Compound, Symmetry, System, Functional, Remark, Work function Φ [eV]
CaIr2In7 (100), I4/mmm, 4.6 Å film, r2SCAN, -, 3.8
PdNiSn2 (10-10), P-3m1, 13.9 Å film, HSE06, doubtful, 4.2
Mn3Cu4Ge2, -, "(10-10) film, about 12 Å thick (on the ordered crystal's own axes), with Pd for the outermost Cu", HSE06, -, 4.4
Ag3CuAl2, -, "(110) film, about 9 Å thick (on the ordered crystal's own axes), with Ir for the outermost Ag", PBEsol, -, 4.7
Co2ZnGe, P4/mmm, "(110) surface, 6.0 Å film", PBEsol, -, 4.9
La2Pd2In (100), P4/mbm, 7.8 Å film, MVS, -, 2.6
Zr2Ge (10-10), P-62m, 6.4 Å film, r2SCAN, -, 3.8
Si2Te3, P-31m, "sheet, 3 layers", r2SCAN+rVV10, -, 4.7
Ni5Si, P-62m, "(10-10) surface, 14.7 Å film", PBEsol, -, 4.7
Pt4Ni3Sn (100), I4/mmm, 3.9 Å film, PBEsol, -, 5.1
Ti5S4 (110), I4/m, 13.2 Å film, r2SCAN, -, 3.5
CaNiSi2, -, "(11-20) film, about 8 Å thick (on the ordered crystal's own axes), with Ba for the outermost Ca", SG4, -, 2.7
V8Ir (110), I4/mmm, 12.6 Å film, PBEsol, -, 4.8
HfNb2Ge, -, "(001) film, about 8 Å thick (on the ordered crystal's own axes)", HSE12s, -, 4.3
RhGaSb (110), F-43m, 8.6 Å film, EV93, -, 4.1
Fe3PtNi2 (100), Cmmm, 5.4 Å film, PBEsol, -, 4.9
Sc3Pt2Ga3, P-62m, "(10-10) surface, 6.1 Å film", HSE06, -, 3.4
RhCo3 (311), Pm-3m, 4.3 Å film, PBEsol, -, 4.8
LaCoPdP2 (110), P4/nmm, 4.1 Å film, r2SCAN+rVV10, -, 3.4
Sr2IrZn (11-20), R3m, 19.5 Å film, HLE17, -, 3.1
Ta3W2Mo2 (010), P-1, 11.9 Å film, r2SCAN+SOC, doubtful: a label or description may not fit the structure that was computed, 4.4
Ti2WNi (110), P4/mmm, 8.8 Å film, PBEsol, -, 4.5
TiTaCo2, P4/mmm, "(110) surface, 8.0 Å film", r2SCAN, -, 4.4
Ca2Ni (010), Pnma, 9.9 Å film, HSE12s, -, 2.9